Calculated properties

Q: What does DFT (r2SCAN) give for an O atom (bonded to 1 Ga and 2 Zn at 1.80 to 2.10 Å) in low-density amorphous InGaZnO₄ (4.75 g/cm³) (defect-free, melt-quenched sample 2) (remark: such values missed their lab check; a learned potential made the glass)?
A: The ¹⁷O QCC (C_Q) is 4.53 MHz and the electric field gradient asymmetry parameter is 0.71.